First-principles data

Task: estimate the B3LYP-D4/C-PCM result for the second intermediate in the aqueous cleavage of the Si-Si bond of Si(OH)F-Si on an edge of a ten-atom cage cut from silicon and capped with H, as on a (100) face (a cluster model of silicon) by NH2O⁻ (3 further explicit waters, etchant at 1 mol/L, associative path; at this point: with the bond broken and a new group on the center).
Answer: length of the Si–Si bond to the leaving group 4.135 Å

Q: What does B3LYP-D4/C-PCM give for the transition state in the aqueous cleavage of the Si-Si bond of Si(SiH3)3-SiH3 (a cluster model of silicon) by HF2⁻ with NH4⁺ (3 further explicit waters, etchant at 1 mol/L, its parts already together, direct path with no adduct; at this point: Si-F forms, Si-Si breaks and H transfer)?
A: The length of the Si–Si bond to the leaving group is 3.259 Å, the modulus of the imaginary frequency ω_i is 74 cm⁻¹, the silicon–fluorine separation along the forming bond is 1.714 Å and the angle between the forming bond and the leaving-group bond is 178 °.

Q: What does B3LYP-D4/C-PCM give for the second intermediate in the aqueous cleavage of the Si-Si bond of SiH2(NH2)-SiH3 (a cluster model of silicon-rich nitride) by F⁻ (3 further explicit waters, etchant at 1 mol/L, associative path; at this point: adduct)?
A: The length of the Si–Si bond to the leaving group is 2.355 Å, the length of the new Si-F bond is 1.758 Å and the angle between the newly bound group and the leaving group at the reaction center is 90 °.

Q: What does B3LYP-D4/C-PCM give for the third transition state in the aqueous cleavage of the Si-Si bond of Si(OH)2-Si on an edge of a ten-atom cage cut from silicon and capped with H, as on a (100) face (a cluster model of silicon) by water (helped by NH3) (3 further explicit waters, etchant at 1 mol/L, associative path; at this point: H transfer)?
A: The length of the Si–Si bond to the leaving group is 4.201 Å and the modulus of the imaginary frequency ω_i is 1126 cm⁻¹.

Q: What does B3LYP-D4/C-PCM give for the first transition state in the aqueous oxidation of the Si-Si bond of SiH2(NH2)-SiH3 (a cluster model of silicon-rich nitride) by HO2⁻ (3 further explicit waters, etchant at 1 mol/L, multistep oxidation; at this point: Si-O forms)?
A: The length of the Si–Si bond to the leaving group is 2.345 Å and the modulus of the imaginary frequency ω_i is 53 cm⁻¹.

Q: What does B3LYP-D4/C-PCM give for the transition state in the aqueous cleavage of the Si-Si bond of SiH2(SiH3)-SiH3 (a cluster model of silicon) by HF (4 further explicit waters, etchant at 1 mol/L, direct path with no adduct; at this point: Si-F forms, Si-Si breaks and 3 H transfers)?
A: The length of the Si–Si bond to the leaving group is 3.276 Å, the modulus of the imaginary frequency ω_i is 590 cm⁻¹, the silicon–fluorine separation along the forming bond is 1.660 Å and the angle between the forming bond and the leaving-group bond is 165 °.

Task: estimate the B3LYP-D4/C-PCM result for the second intermediate in the aqueous cleavage of the Si-Si bond of SiF-Si across the dimer of a nine-atom cage cut from Si(100) and capped with H (a cluster model of silicon) by water (3 further explicit waters, in pure water, associative path; at this point: with the bond broken and a new group on the center).
Answer: length of the Si–Si bond to the leaving group 3.971 Å, length of the new Si-O bond 1.665 Å and angle between the newly bound group and the leaving group at the reaction center 51 °

Task: estimate the B3LYP-D4/C-PCM result for TS1 along the solution-phase (water) Si-Si bond-cleavage path of Si(SiH3)F2-SiH3, a Si cluster model, by the F⁻ ion (6 further explicit waters, etchant at 1 mol/L, associative path; at this point: Si-F forms and Si-O forms).
Answer: length of the Si–Si bond to the leaving group 2.367 Å and modulus of the imaginary frequency ω_i 114 cm⁻¹

Task: estimate the B3LYP-D4/C-PCM result for SiH2(SiH3)-SiH3 (Si cluster model), second transition state of Si-Si bond cleavage by HF2⁻ in aqueous solution (1 further explicit water, etchant at 1 mol/L, associative path; at this point: Si-Si breaks and 2 H transfers).
Answer: length of the Si–Si bond to the leaving group 3.514 Å and modulus of the imaginary frequency ω_i 1279 cm⁻¹

Q: What does B3LYP-D4/C-PCM give for the first transition state in the aqueous oxidation of the Si-Si bond of Si(SiH3)(SnH3)(OH)-SiH3 (a cluster model of SiGeSn) by H2O2 (3 further explicit waters, etchant at 1 mol/L, multistep oxidation; at this point: Si-O forms and H transfer)?
A: The length of the Si–Si bond to the leaving group is 2.342 Å, the modulus of the imaginary frequency ω_i is 562 cm⁻¹, the silicon–oxygen separation along the forming bond is 2.005 Å and the angle between the forming bond and the leaving-group bond is 92 °.

Task: estimate the B3LYP-D4/C-PCM result for the intermediate in the aqueous oxidation of the Si-Si bond of Si(SiH3)2F-SiH3 (a cluster model of silicon) by H2O2 with F⁻ (3 further explicit waters, etchant at 1 mol/L, its parts already together, multistep oxidation; at this point: adduct).
Answer: length of the Si–Si bond to the leaving group 2.358 Å, length of the new Si-O bond 1.978 Å and angle between the newly bound group and the leaving group at the reaction center 87 °

Task: estimate the B3LYP-D4/C-PCM result for the first transition state in the aqueous cleavage of the Si-Si bond of SiH(OH)-Si on an edge of a ten-atom cage cut from silicon and capped with H, as on a (100) face (a cluster model of silicon) by water (helped by H3PO4) (3 further explicit waters, etchant at 1 mol/L, associative path; at this point: Si-O forms and 2 H transfers).
Answer: length of the Si–Si bond to the leaving group 2.491 Å, modulus of the imaginary frequency ω_i 342 cm⁻¹, silicon–oxygen separation along the forming bond 1.915 Å and angle between the forming bond and the leaving-group bond 171 °

Q: What does B3LYP-D4/C-PCM give for aqueous SiF3-Si(OH)3 (before any attack on the bond shown by the dash)?
A: The length of the Si–Si bond to the leaving group is 2.335 Å.

Q: What does B3LYP-D4/C-PCM give for the first transition state in the aqueous cleavage of the Si-Si bond of SiH(OSiH3)(SiH3)-SiH3 (a cluster model of silicon's native oxide) by NH2O⁻ (3 further explicit waters, etchant at 1 mol/L, associative path; at this point: Si-O forms and H transfer)?
A: The length of the Si–Si bond to the leaving group is 2.345 Å, the modulus of the imaginary frequency ω_i is 452 cm⁻¹, the silicon–oxygen separation along the forming bond is 2.564 Å and the angle between the forming bond and the leaving-group bond is 78 °.

Task: estimate the B3LYP-D4/C-PCM result for the transition state in the aqueous oxidation of the Si-Si bond of SiH2(OH)-SiH3 (a cluster model of silicon) by ClO⁻ (3 further explicit waters, etchant at 1 mol/L, one-step oxidation; at this point: 2 Si-O bonds form, Si-Si breaks and O-Cl breaks).
Answer: length of the Si–Si bond to the leaving group 2.355 Å, modulus of the imaginary frequency ω_i 99 cm⁻¹, silicon–oxygen separation along the forming bond 2.305 Å and angle between the forming bond and the leaving-group bond 81 °

Q: What does B3LYP-D4/C-PCM give for the first transition state in the aqueous oxidation of the Si-Si bond of Si(OH)F-Si on an edge of a ten-atom cage cut from silicon and capped with H, as on a (100) face (a cluster model of silicon) by H2O2 with HF (3 further explicit waters, etchant at 1 mol/L, its parts already together, multistep oxidation; at this point: Si-O forms and H transfer)?
A: The length of the Si–Si bond to the leaving group is 2.346 Å, the modulus of the imaginary frequency ω_i is 110 cm⁻¹, the silicon–oxygen separation along the forming bond is 2.324 Å and the angle between the forming bond and the leaving-group bond is 88 °.

Q: What does B3LYP-D4/C-PCM give for the intermediate along the aqueous H2O2 oxidation pathway of the Si–Si bond in the silicon model cluster Si(SiH3)F2-SiH3 (6 further explicit waters, etchant at 1 mol/L, multistep oxidation; at this point: adduct)?
A: The length of the Si–Si bond to the leaving group is 2.366 Å, the length of the new Si-O bond is 1.841 Å and the angle between the newly bound group and the leaving group at the reaction center is 87 °.

Q: What does B3LYP-D4/C-PCM give for the second intermediate in the aqueous oxidation of the Si-Si bond of SiF3-SiF3 (a cluster model of silicon) by HO2⁻ (3 further explicit waters, etchant at 1 mol/L, multistep oxidation; at this point: adduct)?
A: The length of the Si–Si bond to the leaving group is 2.378 Å.

Task: estimate the B3LYP-D4/C-PCM result for the first transition state in the aqueous oxidation of the Si-Si bond of Si(OH)-Si at a corner of a ten-atom cage cut from silicon and capped with H, as on a (111) face (a cluster model of silicon) by peracetic acid with HF (3 further explicit waters, etchant at 1 mol/L, its parts already together, multistep oxidation; at this point: Si-O forms and 2 H transfers).
Answer: length of the Si–Si bond to the leaving group 2.460 Å, modulus of the imaginary frequency ω_i 503 cm⁻¹, silicon–oxygen separation along the forming bond 2.040 Å and angle between the forming bond and the leaving-group bond 173 °

Q: What does B3LYP-D4/C-PCM give for the first transition state in the aqueous cleavage of the Si-Si bond of SiH2(OH)-SiH3 (a cluster model of silicon) by HF with H3O⁺ (3 further explicit waters, etchant at 1 mol/L, its parts already together, associative path; at this point: Si-F forms and 3 H transfers)?
A: The length of the Si–Si bond to the leaving group is 2.345 Å, the modulus of the imaginary frequency ω_i is 228 cm⁻¹, the silicon–fluorine separation along the forming bond is 2.205 Å and the angle between the forming bond and the leaving-group bond is 80 °.

Q: What does B3LYP-D4/C-PCM give for the second transition state in the aqueous oxidation of the Si-Si bond of Si(OH)3-Si(GeH3)3 (a cluster model of SiGe) by peracetic acid (3 further explicit waters, etchant at 1 mol/L, multistep oxidation; at this point: H transfer)?
A: The length of the Si–Si bond to the leaving group is 2.369 Å and the modulus of the imaginary frequency ω_i is 566 cm⁻¹.

Q: What does B3LYP-D4/C-PCM give for the third transition state in the aqueous cleavage of the Si-Si bond of SiH-Si at a corner of a ten-atom cage cut from silicon and capped with H, as on a (111) face (a cluster model of silicon) by water (helped by H3PO4) (3 further explicit waters, etchant at 1 mol/L, associative path; at this point: 2 H transfers)?
A: The length of the Si–Si bond to the leaving group is 4.128 Å and the modulus of the imaginary frequency ω_i is 632 cm⁻¹.

Task: estimate the B3LYP-D4/C-PCM result for the third transition state in the aqueous cleavage of the Si-Si bond of SiH3-SiH3 (a cluster model of silicon) by water (4 further explicit waters, in pure water, associative path; at this point: 2 H transfers).
Answer: length of the Si–Si bond to the leaving group 4.166 Å and modulus of the imaginary frequency ω_i 47 cm⁻¹

Q: What does B3LYP-D4/C-PCM give for the second intermediate in the aqueous cleavage of the Si-Si bond of SiF3-SiH3 (a cluster model of silicon) by HF2⁻ with NH4⁺ (3 further explicit waters, etchant at 1 mol/L, its parts already together, associative path; at this point: adduct)?
A: The length of the Si–Si bond to the leaving group is 2.384 Å.

Task: estimate the B3LYP-D4/C-PCM result for the second transition state in the aqueous cleavage of the Si-Si bond of SiF3-Si(SiH3)(GeH3)2 (a cluster model of SiGe) by F⁻ (3 further explicit waters, etchant at 1 mol/L, associative path; at this point: Si-O forms).
Answer: length of the Si–Si bond to the leaving group 2.360 Å, modulus of the imaginary frequency ω_i 76 cm⁻¹, silicon–oxygen separation along the forming bond 2.655 Å and angle between the forming bond and the leaving-group bond 77 °

Q: What does B3LYP-D4/C-PCM give for the third transition state in the aqueous cleavage of the Si-Si bond of Si(OH)3-SiF3 (a cluster model of silicon) by water (3 further explicit waters, in pure water, associative path; at this point: H transfer)?
A: The length of the Si–Si bond to the leaving group is 4.211 Å and the modulus of the imaginary frequency ω_i is 865 cm⁻¹.

Q: What does B3LYP-D4/C-PCM give for the second transition state in the aqueous cleavage of the Si-Si bond of SiH(OSiH3)2-SiH3 (a cluster model of silicon's native oxide) by OH⁻ with N(CH3)4⁺ (3 further explicit waters, etchant at 1 mol/L, its parts already together, associative path; at this point: Si-Si breaks)?
A: The length of the Si–Si bond to the leaving group is 2.920 Å and the modulus of the imaginary frequency ω_i is 68 cm⁻¹.

Task: estimate the B3LYP-D4/C-PCM result for the second saddle point on the aqueous HO2⁻ oxidation pathway of the Si-Si bond of SiH2(SiH3)-SiH3, a silicon cluster model (6 further explicit waters, etchant at 1 mol/L, multistep oxidation; at this point: Si-O forms, Si-Si breaks and O-O breaks).
Answer: length of the Si–Si bond to the leaving group 2.472 Å, modulus of the imaginary frequency ω_i 540 cm⁻¹, silicon–oxygen separation along the forming bond 2.565 Å and angle between the forming bond and the leaving-group bond 41 °

Task: estimate the B3LYP-D4/C-PCM result for the second intermediate in the aqueous cleavage of the Si-Si bond of Si(OH)3-Si(SiH3)(GeH3)2 (a cluster model of SiGe) by F⁻ (3 further explicit waters, etchant at 1 mol/L, associative path; at this point: with the bond broken and a new group on the center).
Answer: length of the Si–Si bond to the leaving group 4.054 Å, length of the new Si-F bond 1.614 Å and angle between the newly bound group and the leaving group at the reaction center 153 °

Task: estimate the B3LYP-D4/C-PCM result for the second intermediate in the aqueous cleavage of the Si-Si bond of SiF3-SiH2PH2 (a cluster model of phosphorus-doped silicon) by OH⁻ (3 further explicit waters, etchant at 1 mol/L, associative path; at this point: with the bond broken and a new group on the center).
Answer: length of the Si–Si bond to the leaving group 5.248 Å, length of the new Si-O bond 1.574 Å and angle between the newly bound group and the leaving group at the reaction center 90 °